compound; space group; functional; ΔH_f [eV atom⁻¹]
SnPt3Se8 (tin platinum selenide); C2/m; r2SCAN+D3(BJ); -0.45